{"compound": "bare GaN(10-10)", "system": "Al atom (bonded to 2 C and Cl, and to N of the surface) of intact adsorbed AlMe2Cl, coverage 1.01 per nm²", "method": "r2SCAN+rVV10", "remark": "at best metastable, as a reacted form is lower", "d(Al–C) [Å]": 1.96, "d(Al–Cl) [Å]": 2.40, "r(Al_ads–N_surf) [Å]": 1.91, "z − z(top heavy atom of the adsorbate-free surface) [Å]": 1.9}
{"compound": "bare (111)-oriented platinum surface", "system": "Al atom (in CH3Al; bonded to C, and to 3 Pt of the surface) of reacted AlMe3 (split into CH3Al (on Pt) and 2 × CH3 (on Pt)), coverage 0.94 per nm²", "method": "r2SCAN+rVV10", "remark": "other products may be lower", "d(Al–C) [Å]": 1.94, "length of the shortest bond from aluminum to surface platinum [Å]": 2.42, "longest Al–Pt bond length to the surface [Å]": 2.45, "z − z(top heavy atom of the adsorbate-free surface) [Å]": 1.9}